When Be substituting for Mg (site 3 of 3) in Mg5P8 in #12 (1 in 20) is calculated with mBEEF (remark: doubtful: it includes the strain energy of another functional's geometry), the substitution energy E_sub is 2.03 eV.
We ran r²SCAN on Zr substituting for Hf in Ti5HfC3 in #12 (1 in 4) and found that its substitution energy E_sub is 0.18 eV.